With OFR2, we obtain for LaPt₃ (Pm-3m) an average DOS within approximately ±0.2 eV of the Fermi level of 0.579 states/eV per atom and an average Fermi velocity of 4.549 10⁵ m/s.
With GGA-PBEsol, we obtain for CuIr₇ (Fm-3m) (biaxial ε∥ = -3%, (001) plane) (remark: doubtful: the average over energy may be far from the value at the Fermi level itself, and can even change the other way) an average DOS within approximately ±0.2 eV of the Fermi level of 1.204 states/eV per atom.
With rMGGAC, we obtain for tetragonal Mo₂N an average DOS within approximately ±0.2 eV of the Fermi level of 0.663 states/eV per atom.
With r²SCAN, we obtain for GaAuTe₂ (R-3m) (at the lattice parameters of ScAuTe₂) an average DOS within approximately ±0.2 eV of the Fermi level of 0.548 states/eV per atom and an average Fermi velocity of 7.716 10⁵ m/s.